Calculated properties

We ran harmonic transition-state theory on rev-vdW-DF2 on the reaction cyclo[CH2CH2CH2CH2CH]* → cyclo[CH2CH2CH2CHCH]* + H* on Rh(111) (remark: this method missed its lab check on barriers; the saddle is mainly another motion than the bond's breaking) and found that its log10 of the forward rate constant in s⁻¹ (200 °C) is 10.2, its log10 of the forward rate constant in s⁻¹ (300 °C) is 10.7, its log10 of the forward rate constant in s⁻¹ (400 °C) is 11.0 and its log10 of the backward rate constant in s⁻¹ (300 °C, per site at unit coverages) is 5.9.